Simulation summary

trigonal Cd3MgSe3Te (No. 156), +1.5% uniaxial strain along [11-20], other dimensions held
functional: HSE06@PBE
calculated electronic band gap: 1.39 eV

monoclinic GeSn2N4 (No. 11), +3% uniaxial strain along [001], other dimensions held
functional: DFT-r2SCAN
calculated electronic band gap: 0.70 eV

InGaPSb (R3m), -1.5% biaxial strain in the (0001) plane
functional: B3LYP
calculated electronic band gap: 0.00 eV

monoclinic HfSnTi2O8 (No. 3)
functional: DFT-HSE06
calculated electronic band gap: 4.71 eV

TiPtS4 (P2/m), at 6 GPa
functional: DFT-PBEsol
calculated electronic band gap: 0.00 eV

monoclinic In2Ga3AlAs6 (No. 8)
functional: HSE06@PBE
calculated electronic band gap: 0.91 eV

monoclinic CaHfCu7Hg3 (No. 6)
functional: DFT-PBEsol
calculated electronic band gap: 0.00 eV

trigonal InPO4 (No. 152), +1.5% shear strain between [1-100] and [11-20]
functional: r2SCAN+rVV10
calculated electronic band gap: 3.77 eV
expt.: unstrained InPO4 (orthorhombic, Cmcm): band gap 4.5 eV

cubic CaZrO3 (No. 221), at 3 GPa
functional: DFT-PBEsol
calculated electronic band gap: 3.32 eV

cubic Na3SbSe4 (I-43m)
functional: HSE06+D3(BJ)
calculated electronic band gap: 1.82 eV

orthorhombic BaSrZr2O6 (No. 38), +1% uniaxial strain along [001]
functional: DFT-PBEsol
calculated electronic band gap: 3.22 eV

monoclinic HfTi2NbSi8 (No. 6)
functional: SCAN
calculated electronic band gap: 0.00 eV

rhombohedral AgCuBr2 (No. 160), +2.25% uniaxial strain along [0001]
functional: GFN1-xTB (tight binding)
calculated electronic band gap: 2.05 eV

monoclinic MgCdZn2O4 (No. 8)
functional: DFT-PBE
calculated electronic band gap: 0.80 eV

CdCr2SiO6 (P-3m1)
functional: DFT (LDA)
calculated electronic band gap: 0.00 eV

orthorhombic InAl2P3 (No. 25)
functional: PBE+D3
calculated electronic band gap: 1.52 eV